{"formula": "amorphous In-Ga oxide (In:Ga = 3:1)", "case": "In atom (bonded to 6 O at 2.15 to 2.24 Å), defect-free, quenched sample 6", "xc": "LAK on r2SCAN geometries", "remark": "such values missed their lab check, which had only other elements; a learned potential made the glass", "QCC C_Q for In-115 [MHz]": 134}
{"formula": "amorphous In-Ga-Zn oxide (In:Ga:Zn = 3:2:1)", "case": "In atom (bonded to 6 O at 2.07 to 2.43 Å), defect-free, quenched sample 8", "xc": "LAK on r2SCAN geometries", "remark": "such values missed their lab check, which had only other elements; a learned potential made the glass", "QCC C_Q for In-115 [MHz]": 188}
{"formula": "amorphous phase of In-Ga-Zn-O with 1:4:1 cation stoichiometry", "case": "In atom (bonded to 6 O at 2.11 to 2.55 Å), non-defective cell, melt-quench realization 5", "xc": "r2SCAN with semicore states", "remark": "such values missed their lab check, which had only other elements; a learned potential made the glass", "QCC C_Q for In-115 [MHz]": 187}
{"formula": "amorphous In-Ga-Zn oxide (In:Ga:Zn = 2:1:1)", "case": "In atom (bonded to 5 O; 3.90 Å from the defect) at an O vacancy with one H 2.3 Å away (charge -1; as H on metal; the missing O was bonded to 1 In, 1 Ga and 1 Zn; the metals nearest to the vacant site are Ga at 1.6 Å, In at 1.8 Å, Zn at 2.6 Å, Zn at 2.9 Å and Ga at 3.4 Å)", "xc": "DFT (r2SCAN)", "remark": "such values missed their lab check, which had only other elements; a learned potential made the glass; metals trap two of the electrons, and in HSE06 such forms are almost never as stable as charge +1", "QCC C_Q for In-115 [MHz]": -314, "η (EFG)": 0.33}
{"formula": "In-Zn-O in the amorphous phase (In:Zn at. ratio 2:1)", "case": "In atom (bonded to 5 O; 2.19 Å from the defect) at an O vacancy (charge +2; the missing O was bonded to 2 In and 2 Zn; nearest metals Zn at 2.0 Å, In at 2.2 Å, Zn at 2.3 Å, In at 2.4 Å and In at 3.6 Å)", "xc": "DFT (r2SCAN)", "remark": "such values missed their lab check, which had only other elements; a learned potential made the glass; includes a lasting rearrangement of the glass", "QCC C_Q for In-115 [MHz]": 154, "η (EFG)": 0.81}
{"formula": "In-Ga-O in the amorphous phase (In:Ga at. ratio 1:2)", "case": "In atom (bonded to 5 O at 2.10 to 2.26 Å), non-defective cell, melt-quench realization 6", "xc": "LAK on r2SCAN geometries", "remark": "such values missed their lab check, which had only other elements; a learned potential made the glass; the sign means little, as η is near 1", "QCC C_Q for In-115 [MHz]": -221}
{"formula": "amorphous phase of In-Ga-Zn-O with 1:2:1 cation stoichiometry", "case": "In atom (bonded to 4 O; to 5 O without the defect; 2.87 Å from the defect) at an O vacancy (charge 0; the missing O was bonded to 1 In, 1 Ga and 1 Zn; nearest metals Ga at 1.7 Å, Zn at 1.7 Å, In at 2.9 Å, Ga at 3.1 Å and Ga at 3.2 Å)", "xc": "DFT (r2SCAN)", "remark": "such values missed their lab check, which had only other elements; a learned potential made the glass; includes a lasting rearrangement of the glass; the sign means little, as η is near 1", "QCC C_Q for In-115 [MHz]": 177, "η (EFG)": 0.97}
{"formula": "non-crystalline In₂O₃", "case": "In atom (bonded to 6 O; 2.74 Å from the defect) at interstitial H (charge -1; as a hydroxyl; nearest metals In at 2.6 Å, In at 2.7 Å, In at 2.7 Å, In at 2.9 Å and In at 2.9 Å)", "xc": "HSE06 on r2SCAN geometries", "remark": "such values missed their lab check, which had only other elements; a learned potential made the glass; metals trap two of the electrons, and in HSE06 such forms are almost never as stable as charge +1; includes a lasting rearrangement of the glass; the sign means little, as η is near 1", "QCC C_Q for In-115 [MHz]": -92}
{"formula": "a-InGaZnO₄ cooled at a rate of 3 × 10¹² K/s", "case": "In atom (bonded to 5 O; 3.73 Å from the defect) at an O vacancy holding two H (charge 0; as two H on metals; the missing O was bonded to 2 In and 2 Zn; nearest metals In at 2.0 Å, Zn at 2.0 Å, Zn at 2.2 Å, In at 2.7 Å and Ga at 3.3 Å)", "xc": "DFT (r2SCAN)", "remark": "such values missed their lab check, which had only other elements; a learned potential made the glass", "QCC C_Q for In-115 [MHz]": -193, "η (EFG)": 0.38}
{"formula": "In-Zn-O in the amorphous phase (In:Zn at. ratio 5:1)", "case": "In atom (with a share of the trapped electrons; neighbours O at 2.21, 2.26, 2.27 and 2.44 Å; nearest metal Zn at 2.73 Å; 2.05 Å from the defect) at an O vacancy (charge 0; the missing O was bonded to 2 In and 1 Zn; nearest metals Zn at 1.7 Å, In at 2.1 Å, In at 2.5 Å, Zn at 2.7 Å and In at 3.0 Å)", "xc": "DFT (r2SCAN)", "remark": "such values missed their lab check, which had only other elements; a learned potential made the glass; it may ionize in a larger cell", "QCC C_Q for In-115 [MHz]": 227, "η (EFG)": 0.76}
{"formula": "In-Ga-O in the amorphous phase (In:Ga at. ratio 1:1)", "case": "In atom (bonded to 5 O; 3.07 Å from the defect) (the higher in coupling of 2 such) at interstitial H (charge -1; as H on metal; nearest metals Ga at 1.7 Å, Ga at 2.0 Å, In at 3.1 Å, In at 3.1 Å and In at 3.3 Å)", "xc": "LAK on r2SCAN geometries", "remark": "such values missed their lab check, which had only other elements; a learned potential made the glass; usually not the lowest form at this charge", "QCC C_Q for In-115 [MHz]": 180}
{"formula": "amorphous In-Zn oxide (In:Zn = 1:2)", "case": "In atom (bonded to 4 O; to 5 O without the defect; 2.76 Å from the defect) at an O vacancy (charge +2; the missing O was bonded to 1 In and 3 Zn; nearest metals Zn at 2.0 Å, Zn at 2.1 Å, Zn at 2.5 Å, In at 2.8 Å and In at 2.9 Å)", "xc": "HSE06 on r2SCAN geometries", "remark": "such values missed their lab check, which had only other elements; a learned potential made the glass; includes a lasting rearrangement of the glass", "QCC C_Q for In-115 [MHz]": 222}
{"formula": "amorphous phase of In-Ga-Zn-O with 4:1:1 cation stoichiometry", "case": "In atom (bonded to 4 O at 2.03 to 2.10 Å), non-defective cell, melt-quench realization 7", "xc": "LAK on r2SCAN geometries", "remark": "such values missed their lab check, which had only other elements; a learned potential made the glass", "QCC C_Q for In-115 [MHz]": 199}
{"formula": "amorphous phase of In-Ga-Zn-O with 1:1:2 cation stoichiometry", "case": "In atom (bonded to 5 O; 3.57 Å from the defect) at an O vacancy (charge +2; the missing O was bonded to 4 Zn; nearest metals Zn at 1.9 Å, Zn at 2.2 Å, Zn at 2.4 Å, Zn at 2.7 Å and Zn at 2.9 Å)", "xc": "DFT (r2SCAN)", "remark": "such values missed their lab check, which had only other elements; a learned potential made the glass", "QCC C_Q for In-115 [MHz]": -179, "η (EFG)": 0.65}
{"formula": "amorphous phase of In-Ga-Zn-O with 10:1:1 cation stoichiometry", "case": "In atom (bonded to 6 O at 2.09 to 2.56 Å), non-defective cell, melt-quench realization 7", "xc": "r2SCAN with semicore states", "remark": "such values missed their lab check, which had only other elements; a learned potential made the glass", "QCC C_Q for In-115 [MHz]": 185}
{"formula": "In-Ga-O in the amorphous phase (In:Ga at. ratio 1:5)", "case": "In atom (bonded to 6 O at 2.10 to 2.31 Å), non-defective cell, melt-quench realization 6", "xc": "LAK on r2SCAN geometries", "remark": "such values missed their lab check, which had only other elements; a learned potential made the glass; the sign means little, as η is near 1", "QCC C_Q for In-115 [MHz]": -154}